{"compound": "A15 Ti3Au", "system": "Pt at the Au position, 1-in-8 replacement", "method": "WC", "density of states N(E) averaged over approximately EF ± 0.4 eV [states/eV per atom]": 1.148}
{"compound": "Na2SeO", "space_group": "P4/mmm", "method": "PBE+D3(BJ)", "remark": "doubtful: the average over energy may be far from the value at the Fermi level itself, and can even change the other way", "density of states N(E) averaged over approximately EF ± 0.4 eV [states/eV per atom]": 0.540}
{"compound": "CoPtSi2", "space_group": "Pmn2_1", "method": "PBE", "density of states N(E) averaged over approximately EF ± 0.4 eV [states/eV per atom]": 0.262}
{"compound": "CaCu2O3", "space_group": "Pmmn", "method": "PBE", "density of states N(E) averaged over approximately EF ± 0.4 eV [states/eV per atom]": 0.299}
{"compound": "W3Mo", "space_group": "R-3m", "system": "Cr at the Mo position, biaxially strained by +1% in the (0001) plane ({111} in cubic notation), 20% replaced by chromium", "method": "PW91", "density of states N(E) averaged over approximately EF ± 0.4 eV [states/eV per atom]": 0.563}
{"compound": "B11 ZrAg", "space_group": "P4/nmm", "method": "r²SCAN+rVV10", "density of states N(E) averaged over approximately EF ± 0.4 eV [states/eV per atom]": 0.522}
{"compound": "P", "space_group": "Cmce", "method": "PBE+D3(BJ)", "density of states N(E) averaged over approximately EF ± 0.4 eV [states/eV per atom]": 0.080}
{"compound": "orthorhombic PtSi", "space_group": "Pnma", "system": "(010) surface, 3.6 Å film", "method": "PBEsol", "density of states N(E) averaged over approximately EF ± 0.4 eV [states/eV per atom]": 0.555}
{"compound": "YB6", "space_group": "Pm-3m", "system": "C at the B position, with 16.7% carbon", "method": "r2SCAN", "density of states N(E) averaged over approximately EF ± 0.4 eV [states/eV per atom]": 0.227}
{"compound": "Ru2CoCuAl8", "space_group": "P4/mmm", "method": "WC", "density of states N(E) averaged over approximately EF ± 0.4 eV [states/eV per atom]": 0.386}
{"compound": "Ti2TaVSi4", "space_group": "Pmm2", "system": "neutral missing Ta atom, 32 atoms per supercell", "method": "r2SCAN", "density of states N(E) averaged over approximately EF ± 0.4 eV [states/eV per atom]": 0.539}
{"compound": "Cu3Co3S4Se2", "space_group": "P3m1", "method": "WC", "density of states N(E) averaged over approximately EF ± 0.4 eV [states/eV per atom]": 0.730, "spin polarisation of the electronic states near the Fermi level [%]": -9.28, "max. atomic spin moment ms [Bohr magnetons]": 0.821}